## Mg2IrO4 [P2/m]
DFT (r2SCAN) results
formation energy from the elements: -1.8 eV/atom

## Cd2Hg2Te3S [P1], -3% uniaxial strain along [001]
mBEEF results
average volume per atom: 32 Å³/atom

## CaIn2Te4 [I422]
DFT (LDA) results
directional harmonic mean hole mass ⟨1/mh*⟩⁻¹: 0.455 m_e

## RuNiCoGa [F-43m]
r2SCAN-L results
DOS within ~0.2 eV of EF: 0.848 states/eV per atom
⟨vF⟩: 2.261 10⁵ m/s
spin polarization ratio near the Fermi energy: -24.78 %
highest spin magnetic moment among all atomic sites: 1.422 Bohr magnetons

## In2Se5 [Cc]
DFT (r2SCAN) results
conduction-band effective mass: 0.31 m_e

## Sc2CoPb [P4/mmm]
hybrid DFT (HSE06) results
remark: doubtful
DOS within ~0.2 eV of EF: 0.471 states/eV per atom
highest spin magnetic moment among all atomic sites: 1.633 Bohr magnetons

## Hf2Ti2In2AlGa [Pmm2]
MS-B86bl results
remark: doubtful: it includes the strain energy of another functional's geometry
formation energy from the elements: -0.3 eV/atom

## CePdIn2 [Cmcm]
DFT (PBEsol) results
spin polarization ratio near the Fermi energy: 73.78 %
highest spin magnetic moment among all atomic sites: 0.527 Bohr magnetons

## Ta2Sn3S6Se4 [P3m1], at 1.5 GPa
hybrid DFT (HSE06) results
DOS within ~0.4 eV of EF: 0.204 states/eV per atom

## TiTaCo4Ir2 [Pmm2]
DFT (LDA) results
DOS within ~0.2 eV of EF: 0.910 states/eV per atom
highest spin magnetic moment among all atomic sites: 0.000 Bohr magnetons

## Nb4Ir3Pt [P2/m], at 2.5 GPa
PET-MAD-S 1.6 (machine-learned potential) results
average volume per atom: 16 Å³/atom

## Ti3Si5Ge [C2], -1.5% uniaxial strain along [100]
CHGNet 0.3.0 (machine-learned potential) results
average volume per atom: 14 Å³/atom

## Hf5PbSe8 [C2/m]
DFT (LDA) results
DOS within ~0.4 eV of EF: 0.464 states/eV per atom

## stannite Cu2HgSiTe4, +2% uniaxial strain along [100], other dimensions held
DFT (r2SCAN) results
strain energy: 2.387 meV atom⁻¹
longitudinal stress in uniaxial tension (+) or compression (−): 1.436 GPa

## Fe2Sb3 [R-3c], +0.75% biaxial strain in the (0001) plane
r2SCAN+rVV10 results
net spin moment: 0.9 Bohr magnetons per atom

## TaAu5 [P4/mmm], +0.75% uniaxial strain along [100]
OFR2 results
average volume per atom: 17 Å³/atom

## diiron silicide [P-62m], at 1.5 GPa
DFT (r2SCAN) results
net spin moment: 1.5 Bohr magnetons per atom

## Ga4Al4Te3SeS4 [P3m1], -3% uniaxial strain along [11-20]
rev-vdW-DF2 results
strain energy: 6.044 meV atom⁻¹
longitudinal stress in uniaxial tension (+) or compression (−): -2.552 GPa

## UAuAs2 [P4/nmm]
PET-OMat-S (machine-learned potential) results
compression modulus: 96 GPa

## α-quartz silica [P3_221], +4.5% shear strain between [0001] and [11-20]
GLLB-SC results
remark: doubtful: the differences between the cells may be largely numerical noise or rounding
conduction-band effective mass: 0.55 m_e
observed: SiO2 (amorphous): electron mass = 0.5 m_e (film, tunnelling effective mass, thermally grown thin oxide, Fowler-Nordheim tunnelling)

## Ta3NbW2C3 [P3m1]
MACE-MPA-0 (machine-learned potential) results
compression modulus: 290 GPa

## Ga2AlPAs2 [Imm2], -2% biaxial strain in the (010) plane
GFN1-xTB (tight binding) results
average volume per atom: 22 Å³/atom

## palladium silicide [P-62m], -1% biaxial strain in the (11-20) plane
DFT (r2SCAN) results
unit-cell parameter a: 6.446 Å
cell parameter along the c axis: 3.466 Å
density ρ: 9.505 g/cm³
average nearest-neighbor distance: 2.458 Å
shortest Pd–X distance (X in the first shell): 2.405 Å
longest Pd–neighbour distance in the first coordination sphere: 2.849 Å
observed: unstrained Pd2Si (Fe2P type, P-62m): a = 6.528, c = 3.437 Å; unstrained Pd2Si (P-62m): density = 9.6 g/cm³

## RbAlI4O12 [C2]
MACE-MPA-0 (machine-learned potential) results
wavenumber of the lowest-lying optical phonon at the Brillouin zone centre (negative if imaginary): -59.96 cm-1